According to hybrid DFT (HSE06), O interstitial in 2:1:3 (In:Ga:Zn) amorphous In-Ga-Zn oxide (at a site where it rests at charge 0 as a peroxide ion, with O bonded to Zn at 1.98 Å, Zn at 2.06 Å, Zn at 2.07 Å, and O bonded to Zn at 1.92 Å, In at 2.20 Å) (remark: a learned potential made the glass; not checked against measurements, and a related check on crystals missed; one site in one model) has a (0/2−) CTL above the VBM of 1.43 eV.